DFT results

Calculations on neutral interstitial Ga (Ga_i) in AlGaBaS4 in P4/nbm, no. 125 (28-atom cell) with HSE06 hybrid DFT yield a calculated widest band gap in the vicinity of the Fermi level of 2.787 eV, a calculated highest occupied to lowest unoccupied eigenvalue gap of 0.412 eV, a net μ_spin per cell of 1 μB and a largest atomic spin magnetic moment of 0.436 μB. With mTASK, we obtain for a neutral O vacancy (site 6 of 8) in Mg5Zn3O8 in Pm (32-atom cell) a calculated widest band gap in the vicinity of the Fermi level of 3.291 eV and a calculated highest occupied to lowest unoccupied eigenvalue gap of 3.291 eV.